r2SCAN predicts that a Ga atom (neighbours O at 1.82, 1.83, 1.87 and 1.87 Å; nearest metal Ga at 3.05 Å; 4.28 Å from the defect) at an O vacancy holding one H (charge 0; as H on metal; the missing O was bonded to 3 Ga; nearest metals Ga at 1.7 Å, Ga at 2.2 Å, Ga at 2.3 Å, Zn at 3.2 Å and Ga at 3.5 Å) in amorphous Ga-Zn oxide (Ga:Zn = 5:1) (remark: not checked against measurements; a learned potential made the glass; this method's Ga and In couplings were 30 to 70% too small in two measured radicals; the isotropic part lacks core polarization; this form is never the stable one in HSE06) has an a_iso for ⁶⁹Ga of 90.9 MHz, a ⁶⁹Ga hyperfine tensor eigenvalue closest to zero of 88.3 MHz, a ⁶⁹Ga hyperfine coupling Ayy (intermediate-magnitude principal value) of 88.3 MHz and a gallium-69 principal hyperfine parameter A of largest magnitude of 96.0 MHz.
LDA predicts that polar orthorhombic (Pca21) ZrO2 with In on 12.5% of the cation sites and Nb on 12.5% of the cation sites (stress-free, one quasi-random Zr24In4Nb4O64 cell, single domain, axis 1 the long one and 3 along the polarization as counted from fluorite) (remark: not checked against measurements) has a piezoelectric strain coefficient d33 of -3.6 pm/V, a piezoelectric strain coefficient d31 of -3.6 pm/V, a piezoelectric strain coefficient d32 of -2.2 pm/V, a piezoelectric strain coefficient d15 of -3.4 pm/V, a piezoelectric strain coefficient d24 of 9.5 pm/V and a d33,f (clamped film, along c) of -5.50 pm/V.